Calculated properties

Within HSE06, Ti3VAl2C2 (space group P3m1, no. 156) (remark: doubtful: the average over energy may be far from the value at the Fermi level itself, and can even change the other way) is found to have a density of states within about 0.2 eV of the Fermi level of 0.246 states/eV per atom.